Calculated properties

A neutral vanadium vacancy defect (Va_V) (site 2 of 2) in ordered WVS2.5Te1.5 (space group Cm) (24-atom simulation cell) was studied in DFT-PBEsol, where its density of states N(E) averaged over approximately E_F ± 0.4 eV equals 0.515 states/eV per atom.

Within WC, Fe7 Ni2 W1 (space group Amm2) is found to have a density of states N(E) averaged over approximately E_F ± 0.4 eV of 0.813 states/eV per atom, a spin polarization near E_F of -6.74 % and a maximum spin magnetic moment on a single atom of 2.561 μB.